Compound, Symmetry, Theory, Result
Sc7Te10, "P2_1/m, no. 11", r²SCAN+rVV10, mean atomic volume 29.3 Å3/atom
foordite (tin niobate), -, r2SCAN, ρ 5.67 g/cm³; decomposition energy (negative if stable) -29 meV per atom; E_coh 6.27 eV per atom